MgMo2O7 in Pa-3 was studied in r2SCAN meta-GGA, where its density equals 3.05 g/cm³, its energy above competing phases equals 18 meV/atom and its cohesive energy equals 5.59 eV/atom.
Within r²SCAN+rVV10, Cs2HfSb2 in Ibam is found to have a density of 4.98 g/cm³, an energy above competing phases of 2 meV/atom and a cohesive energy of 3.40 eV/atom.
Sc2CoRu2Si in Cmcm was studied in DFT (PBEsol), where its density equals 7.15 g/cm³, its energy above competing phases equals 46 meV/atom and its states at Fermi level equals 1.05 per eV per atom.
CdZn₂Be₂S₅ in C2, monoclinic was studied in r2SCAN meta-GGA, where its density equals 3.83 g/cm³, its energy above competing phases equals 29 meV/atom and its cohesive energy equals 3.64 eV/atom.
Co₃Ni₂Pt in P1̄, triclinic was studied in r2SCAN meta-GGA, where its density equals 11.72 g/cm³, its energy above competing phases equals 55 meV/atom, its cohesive energy equals 4.89 eV/atom and its states at Fermi level equals 0.84 per eV per atom.
Within vdW-DF-cx, Na₂BaBi₃TcO₁₃ in P3̄, trigonal is found to have a density of 5.74 g/cm³ and an energy above competing phases of 19 meV/atom.
cesium nitrate in R3m, rhombohedral was studied in r²SCAN+rVV10, where its density equals 3.63 g/cm³, its energy above competing phases equals 23 meV/atom and its cohesive energy equals 3.94 eV/atom. Measurements on CsNO3 (P31) find a density of 3.66 g/cm³ (298 K).
Cd₂TiGeO₆ in P2₁/c, monoclinic was studied in r2SCAN meta-GGA, where its density equals 6.90 g/cm³, its energy above competing phases equals 48 meV/atom and its cohesive energy equals 4.82 eV/atom.
TaGe in P2₁3, cubic was studied in r2SCAN meta-GGA, where its density equals 12.63 g/cm³, its energy above competing phases equals 18 meV/atom, its cohesive energy equals 6.23 eV/atom and its states at Fermi level equals 0.31 per eV per atom.
Y₇Ni₄Sb₃Te₆ in P31m, trigonal was studied in r²SCAN+rVV10, where its density equals 6.04 g/cm³, its energy above competing phases equals 35 meV/atom and its cohesive energy equals 4.93 eV/atom.
Mg₂HfTiN₄ in Cm, monoclinic was studied in r2SCAN meta-GGA, where its density equals 6.52 g/cm³ and its cohesive energy equals 5.79 eV/atom.
Within r2SCAN meta-GGA, Lu₂Mg₇ in R3m, rhombohedral is found to have a density of 3.93 g/cm³, an energy above competing phases of 37 meV/atom and a states at Fermi level of 0.61 per eV per atom.